Simulation summary

Compound & Case & Functional & Remark & Electric quadrupole interaction constant C_Q(⁶⁷Zn) [MHz] \\
\hline
amorphous InGaZnO4 & Zn atom (bonded to 4 O; 3.15 Å from the defect) at an O vacancy (charge +2; the missing O was bonded to 2 In, 1 Ga and 1 Zn; nearest metals Ga at 2.1 Å, In at 2.4 Å, Zn at 2.6 Å, In at 2.8 Å and Zn at 3.2 Å) & HSE06 on r2SCAN geometries & such values missed their lab check; a learned potential made the glass; includes a lasting rearrangement of the glass & 26.3 \\